Calculated properties

[PBEsol] Y-doped polar orthorhombic HfO2 (Pca2₁) with Y on 6.25% of cation sites and charge-compensating vacancies on 1.56% of O sites, ε = +3% (biaxial), (111) film, Hf30Y2O63 SQS supercell, uniform P reversal, oxygen moving across the cation planes via a Pbcm structure (remark: not checked against measurements): switching barrier Eb = 182.4 meV per formula unit, total energy change on polarization reversal with the dopant configuration frozen = -4.7 meV per formula unit, c-axis spontaneous polarization, half the polarization change on switching = 74.1 μC cm⁻²
[HSE06] Ti-for-W substitution in a freestanding 2H-phase WTe2 monolayer (remark: such sites, shapes and spins missed their lab check): Bader charge of the Ti atom in charge state -1 = 1.42 e, net spin polarization N_↑ − N_↓ in the -2 charge state = 0.0 Bohr magnetons, separation between the Ti atom and its closest neighbour, Te, for q = -2 = 2.72 Å, Bader charge of the Ti atom in charge state -2 = 1.42 e
[rev-vdW-DF2//r2SCAN+rVV10] H-covered Mo(100) at a coverage of 20.2 H atoms/nm², starting from the clean surface, A = 0.79 nm² per surface cell (remark: r2SCAN+rVV10 missed its lab check on level shifts; r2SCAN+rVV10's magnetism here may be an artefact): vacuum level relative to the Fermi level = 5.50 eV, change in surface work function compared with the surface before modification = 1.14 eV
[DD-PBE0 on HSE06 geometries] monoclinic hafnium dioxide, yttrium-for-hafnium substitution adjacent to interstitial hydrogen, charge +1, spin 1/2, about C1 symmetry, nucleus: O with 3 Hf at 2.05 to 2.14 Å, 2.68 Å from the atom with the most spin: isotropic part of the ¹⁷O hyperfine tensor = -1.92 MHz, axial component of the ¹⁷O hyperfine tensor, (A∥ − A_iso)/2 = -4.41 MHz, ¹⁷O NQCC = -0.53 MHz, local spin population from Voronoi analysis = 0.023 electrons
[r2SCAN on r2SCAN+rVV10 geometries] clean (110) surface of tungsten, N atom (in H3N2; bonded to H and N, and to 2 W of the surface) of the adsorbed product of the step N2H4 → NHNH2* + H* (N2H4 dissociates at a bond to H), surface concentration Γ = 0.88 nm⁻² (remark: the product may have lower forms): N Bader charge (ground state) = -0.94 e, Bader charge of N with the core hole (hole charge included) = -0.94 e, screening electrons gained by the adsorbate with the core hole (Bader count, which overstates charge transfer) = 0.58
[r2SCAN] near-interfacial V_O defect containing 2 added H atoms, a-Al2O3 on a-SiO2, 2.6 Å into the a-Al2O3 from interface 1 (remark: one site in one model; the passivant doesn't stay bonded at the defect; includes a wider rearrangement of the stack; not checked against measurements): dissociation energy into 2 separate interstitial H atoms 2.1 Å into amorphous Al2O3 (positive if bound), Fermi level at midgap in amorphous Al2O3 = 2.46 eV
[HSE06] Fe on Ga's site with added H near the interface of SiO2 on the polar faces of GaN, 3.2 Å into the GaN from interface 1, the Ga face, (0001), of GaN against SiO2 (remark: one site in one model; its depth differs with its charge): spin-only total magnetic moment of the supercell, charge state -1 = 3 Bohr magnetons, largest atomic Hirshfeld spin population, on Fe, charge state -1 = 3.13 Bohr magnetons
[LAK on r2SCAN geometries] amorphous gallium-zinc oxide (1:5 Ga:Zn), O atom (bonded to 4 Zn; 2.83 Å from the defect) at an O vacancy (charge +2; the missing O was bonded to 4 Zn; nearest metals Zn at 2.3 Å, Zn at 2.4 Å, Zn at 2.6 Å, Zn at 3.3 Å and Zn at 3.4 Å) (remark: such values missed their lab check; a learned potential made the glass; the sign means little, as η is near 1): ¹⁷O quadrupole coupling C_Q (eQV_zz/h) = 2.20 MHz